First-principles data

With WC, we obtain for the (100) surface plane of α-LiSiNO (10.4 Å film) an electron affinity of 2.43 eV.
With PBE+D3(BJ), we obtain for an atomically thin sheet of claudetite (arsenious oxide) (1 layer) an electron affinity of 1.81 eV.
With PBE+D3, we obtain for the (11-20) surface plane of InAlSb2 [R3m] (6.8 Å film) (remark: doubtful: it includes the strain energy of another functional's geometry) a surface energy of 0.59 J/m2.
With MACE-MPA-0 (machine-learned potential), we obtain for the (010) surface plane of Al2AsN [Cm] (8.9 Å film) a surface energy of 0.53 J/m2.
With PBE+D3(BJ), we obtain for a sheet of HfVS4 [P2/m] (2 layers) a density of states within about 0.2 eV of the Fermi level of 0.448 states/eV per atom, a spin polarisation near the Fermi level of 91.72 % and a largest spin moment on one atom of 1.018 μB.
Calculations on the (11-20) surface plane of Li2ClBr [P3m1] (16.0 Å film) with HSE06 yield an electron affinity of 1.57 eV.
With r²SCAN+D3(BJ), we obtain for Zn4Se2STe [Pm] a transverse speed of sound in a polycrystal of 2.401 km/s and an elastic Debye temperature of 281.9 K.
Calculations on a Ga substitutional on Pb in Pb2HfTiO6 [P4mm] (1 in 6) with PBE yield a lattice constant a of 5.659 Å, a lattice constant c of 4.363 Å, a mean distance from the doped site to its 8 nearest neighbours of 2.615 Å and a change in volume per atom of -0.432 %.
With PBE+SOC, we obtain for a (11-20) surface slab of elemental bismuth (Bi) (about 9 Å thick, with Sn for the outermost Bi) a density of states within about 0.2 eV of the Fermi level of 0.650 states/eV per atom.
With Stillinger-Weber (force field), we obtain for the (11-20) surface of Cd2Hg2SeTe3 [R3m] (11.6 Å film) a surface energy of 0.51 J/m2.
With rev-vdW-DF2, we obtain for neutral antisite Sb on the Bi sublattice (site 3 of 3) in GeBi3SbTe7 [P3m1] (36-atom cell) a calculated widest gap near the Fermi level of 0.296 eV and a calculated gap between filled and empty levels of 0.296 eV.
Calculations on the (11-20) surface plane of CdZn2S2Se [P3m1] (3.9 Å film) with r2SCAN yield an electron affinity of 3.40 eV.
Calculations on a Pb substitutional on Sb in K2Sb2Al2O7 [P-3m1] (1 in 4) with r2SCAN yield a lattice constant a of 5.683 Å, a lattice constant c of 8.095 Å, a mean distance from the doped site to its 3 nearest neighbours of 2.088 Å and a change in volume per atom of 1.647 %.
With r2SCAN, we obtain for a neutral H interstitial defect in beta-trigermanium tetranitride [P6_3/m] (28-atom cell) (remark: doubtful) a net spin moment of the cell of 0.500 μB and a largest spin moment on one atom of 0.018 μB.
Calculations on the (110) surface plane of radium (Ra) [Im-3m] (10.7 Å film) with PBEsol yield a surface energy of 0.31 J/m2.
Calculations on a Bi substitutional on Se in Mo2SeTe3 [P3m1] (1 in 4) with LDA (remark: doubtful: it includes the strain energy of another functional's geometry) yield a substitution energy of 1.81 eV.
With PBE+D2, we obtain for a Ga substitutional on Sn in tin(II) oxide (SnO) [Pmmn] (under -1.6% of biaxial strain in the (100) plane, 12.5% Ga) a density of states within about 0.4 eV of the Fermi level of 0.127 states/eV per atom.
With LDA, we obtain for the (0001) surface of NaMo3S3 [P63/m] (8.9 Å film) an electron affinity of 4.65 eV.
Calculations on the (100) surface plane of Ga5P4As [Imm2] (5.9 Å film) with PBE yield an electron affinity of 4.85 eV.
Calculations on the (110) surface of TiWRh2 [P4/mmm] (9.8 Å film) with PBEsol yield a surface energy of 2.87 J/m2.
Calculations on a neutral Se vacancy defect (site 1 of 2) in epsilon-indium(II) selenide (32-atom cell, Se-rich) with PET-OMat-S+D3(BJ) (machine-learned potential) yield a formation energy of 2.37 eV.
With r²SCAN+D3(BJ), we obtain for neutral antisite Te on the Se sublattice (next to 1 Bi and 2 Sb) in Bi3Sb3Se4Te5 [P1] (30-atom cell) a mean outward shift of the defect site's first shell of neighbours of 0.034 Å and a largest shift of a host atom of 0.049 Å.
Calculations on a neutral Ru vacancy defect in RuGe [Pm-3m] (32-atom cell, Ru-rich) with LDA (remark: doubtful: it includes the strain energy of another functional's geometry) yield a formation energy of 1.46 eV.
Calculations on the (100) surface plane of PtNiAl2 [Pmn2_1] (4.1 Å film) with PBEsol yield a work function of 4.77 eV.